DFT results

Q: What does revTPSS give for Fe6BP2 (P-62m, #189)?
A: The maximum local moment m_max is 2.14 μB, the μ0M is 1.45 T, the modulus of the electron spin polarization P(EF) is 77 % and the energetic preference for ferromagnetism over the lowest-lying alternative ordering is 64 meV per magnetic atom.

Task: estimate the DFT (r2SCAN) result for CrFe3NiAl5 intermetallic (P4mm, #99) (remark: the magnetic order is undecided).
Answer: maximum local moment m_max 3.35 μB, μ0M 0.07 T, modulus of the electron spin polarization P(EF) 3 % and energetic preference for ferromagnetism over the lowest-lying alternative ordering -93 meV per magnetic atom

Q: What does r²SCAN+rVV10 give for CuSc2O6Te (P21/c, #14)?
A: The maximum local moment m_max is 0.65 μB, the μ0M is 0.00 T and the energetic preference for ferromagnetism over the lowest-lying alternative ordering is -5 meV per magnetic atom.

Task: estimate the DFT (r2SCAN) result for Mn2PtAl (I-4m2).
Answer: maximum local moment m_max 3.73 μB, μ0M 0.00 T, modulus of the electron spin polarization P(EF) 0.00 % and energetic preference for ferromagnetism over the lowest-lying alternative ordering -157 meV per magnetic atom

Task: estimate the r²SCAN+rVV10 result for chromium niobium ruthenium selenide (CrNbRuSe6) (Cm, #8) (remark: the magnetic order is undecided).
Answer: maximum local moment m_max 2.69 μB, μ0M 0.00 T, modulus of the electron spin polarization P(EF) 0.00 % and energetic preference for ferromagnetism over the lowest-lying alternative ordering -4 meV per magnetic atom

Task: estimate the r²SCAN+rVV10 result for iron hafnium zirconium sulfide (FeHfZrS5) (Pc, #7).
Answer: maximum local moment m_max 3.06 μB, μ0M 0.00 T, modulus of the electron spin polarization P(EF) 0.00 % and energetic preference for ferromagnetism over the lowest-lying alternative ordering -172 meV per magnetic atom

Task: estimate the r²SCAN+U result for NbTiMn2La3CaO12 (P1, #1).
Answer: maximum local moment m_max 4.20 μB

Task: estimate the r²SCAN+U result for lithium manganese fluoride (Li2Mn2F7) (P-1, #2) (remark: the magnetic order is undecided).
Answer: maximum local moment m_max 4.13 μB, μ0M 0.76 T and energetic preference for ferromagnetism over the lowest-lying alternative ordering 0.0 meV per magnetic atom